Simulation summary

## NiPt2F8 (#12)
r2SCAN+U shifted to the HSE06 gap results
refractive index along the b axis at 589 nm: 1.84
index of refraction for 589 nm light polarized perpendicular to the bc-plane: 1.87
refractive index along the c axis at 589 nm: 2.83

## YbOBr (#129)
r2SCAN+rVV10 shifted to the HSE06 gap results
refractive index at 589 nm (E ⊥ c): 2.07
refractive index along the c axis at 589 nm: 1.89

## NaBiVCl6 (#163)
r2SCAN+U+rVV10 shifted to the HSE06 gap results
refractive index at 589 nm (E ⊥ c): 2.00
refractive index along the c axis at 589 nm: 1.93

## Pt(IO3)4 (#2)
r2SCAN+rVV10 shifted to the HSE06 gap results
refractive index n at 21° from [100] (λ = 589 nm): 2.20
refractive index at 589 nm in a direction 24° from the b axis: 2.36
index of refraction at 589 nm for light polarized 31° from the c-axis: 2.39

## Tl3NpSb3Se8 (#166)
r2SCAN+rVV10 shifted to the HSE06 gap results
refractive index at 589 nm (E ⊥ c): 4.98
refractive index along the c axis at 589 nm: 4.64

## NaGdTeS (#160)
r2SCAN+rVV10 shifted to the HSE06 gap results
refractive index at 589 nm (E ⊥ c): 2.96
refractive index along the c axis at 589 nm: 2.61

## Rb2C2 (#62)
r2SCAN shifted to the HSE06 gap results
index of refraction for a-polarized light (589 nm): 1.78
refractive index along the b axis at 589 nm: 1.63
refractive index along the c axis at 589 nm: 1.67

## LiMnBr4 (P-1)
r2SCAN+U+rVV10 shifted to the HSE06 gap results
refractive index at 589 nm in a direction 29° from the b axis: 1.78
refractive index n at 25° from [100] (λ = 589 nm): 2.02
index of refraction at 589 nm for light polarized 35° from the c-axis: 3.06